DFT-r2SCAN gives the Li$_4$Fe$_3$Cr$_3$Sb$_2$O$_{16}$ (1 0 0) surface [No. 8] a γ$_{surf}$ of 0.96 J m-2. r2SCAN+rVV10 gives the Nd$_2$NI$_3$ (4 0 -1) surface [No. 12] a γ$_{surf}$ of 0.16 J m-2. DFT-r2SCAN gives the MgHf$_3$N$_4$ (3 1 -1) surface [No. 12] a γ$_{surf}$ of 1.57 J m-2. r2SCAN+rVV10 predicts that the RuTeSe (2 0 1) surface [No. 198] has a γ$_{surf}$ of 1.49 J m-2.